Computed values

| crystal | space group | case | method | remark | electron affinity [eV] | experiment |
|---|---|---|---|---|---|---|
| δ-zinc(II) chloride(100) slab | - | 9.6 Å film | PBE0@PBE | - | 3.06 | - |
| K2S | Fm-3m | (111) surface, 17.2 Å film | DFT (PBE) | - | 1.12 | - |
| Al2GaAs3(010) slab | Imm2, #44 | 12.2 Å film | SCAN | - | 4.09 | - |
| MgCd2O3(11-20) slab | P3m1, #156 | 6.9 Å film | DFT (PBE) | - | 4.52 | - |
| SnGe2SeTe2 | P3m1 | (11-20) surface, 8.4 Å film | DFT (PBEsol) | - | 4.12 | - |
| Ga2AlAsSb2 | P3m1 | (11-20) surface, 6.4 Å film | r2SCAN meta-GGA | - | 4.70 | - |
| Cd5MgS5Se(10-10) slab | P31m, #157 | 18.6 Å film | r2SCAN+D3(BJ)-ATM | - | 4.22 | - |
| tin(IV) oxide | P-3m1, #164 | 2D slab, 1 layer | PBE+rVV10L | - | 5.79 | SnO2 (P42/mnm): electron affinity 4.45 eV |
| alpha-quartz GeO2 | P3121 | (0001) surface, 5.8 Å film | PBE0@PBE | - | 5.44 | - |
| karrooite (magnesium dititanate) | Cmcm, #63 | (001) face, 15.0 Å film | DFT (PBEsol) | - | 3.89 | - |
| perovskite sodium magnesium trifluoride(001) slab | Pnma, #62 | 8.0 Å film | r2SCAN+rVV10 | - | 1.71 | - |
| Cd3S2Se(11-20) slab | P3m1, #156 | 6.4 Å film | DFT (PBEsol) | - | 4.21 | - |
| wurtzite CuCl | P63mc | (11-20) surface, 9.3 Å film | DFT (PBEsol) | - | 3.95 | - |
| zirconium titanate(001) slab | P21, #4 | 15.2 Å film | DFT (PBEsol) | - | 1.65 | - |
| bismuth(III) iodide | - | 2D slab | DFT-LDA | - | 3.88 | - |
| Mo2SeS3 | Cm, #8 | 2D slab, 2 layers | DFT-LDA | doubtful | 4.04 | - |